Computed values

With RPBE on r²SCAN geometries, we obtain for Hf impurity in Ru-Al compound RuAl (space group Pm-3m) (rich limits from the elemental reference phases or the onset of spontaneous vacancy formation, neglecting secondary compound phases) (remark: the same calculation in r2SCAN missed its lab check; this route is in doubt) a Q (V_Ru mechanism, equilibrium, Ru-rich, from the most stable site) of 5.48 eV, a Ru-rich equilibrium activation enthalpy of diffusion via V_Al, with its most stable site as the zero of energy of 5.36 eV, an Al-rich equilibrium activation enthalpy of diffusion via V_Ru, with its most stable site as the zero of energy of 2.37 eV and a Q (V_Al mechanism, equilibrium, Al-rich, from the most stable site) of 7.32 eV.